| crystal | symmetry | theory | result |
|---|---|---|---|
| LiTlNpCl₆ | P-31c, No. 163 | r2SCAN+rVV10 | electron density-of-states effective mass 16 m0; effective density of states in the conduction band at room temperature 1.6e+21 cm⁻³; splitting between the lowest CB and the next like-spin CB 0.00 eV; separation between E_c↑ and E_c↓ 0.51 eV; effective mass of a hole (m*_h) 7.6 m0; hole density-of-states effective mass 5.1 m0 |
| PaFeAsN | P4/nmm, No. 129 | r2SCAN meta-GGA | percentage of solar radiation absorbed by an opaque slab 53 %; light transmittance τ_v of a 10 nm layer 38 %; width of the hyperbolic frequency range 0.00 eV; average interband ε₂ between 800 and 2500 nm 21 |
| In(IO₃)₂(OH)·H₂O | P-1, No. 2 | r2SCAN+rVV10 shifted to the HSE06 gap | index of refraction at 38° to the b-axis for a wavelength of 589 nm 1.82; RI at 589 nm (vibration direction 52° from a) 1.98; index of refraction at 589 nm for light polarized 5° from the c-axis 2.02 |
| Ce8MnS17 | C2/m | r2SCAN meta-GGA | net spin moment 0.19 μ_B/atom |